{"compound": "monoclinic HfO2", "system": "S on the O site, charge -1, spin 1/2, on the O site with 3 Hf at a mean 2.08 Å, about C1 symmetry, nucleus: Hf with 7 O at 2.05 to 2.26 Å, 5.58 Å from the atom with the most spin", "method": "r²SCAN on HSE06 geometries", "remark": "hardly checked against measurements for such a metal; the orbital term is left out, and may be large; the isotropic part lacks core polarization", "isotropic ¹⁷⁷Hf hyperfine coupling a [MHz]": 11.9, "axial ¹⁷⁷Hf hyperfine coupling b (A∥ = a + 2b) [MHz]": -0.31}